compound; symmetry; case; theory; VBM depth below vacuum [eV]
ScTl5S4; C2/m; sheet, 1 layer; HSE06; 4.65
LaVO₄ (100) surface; P4/nbm, no. 125; film thickness 11.5 Å; LDA; 7.20
SrO; -; (10-11) film, around 15 angstroms thick, outermost oxygen swapped out for sulfur; r²SCAN-L; 6.46
LiAuC₂ (112̄0) surface; P6̄m2, no. 187; film thickness 5.6 Å; HISS+SOC; 6.71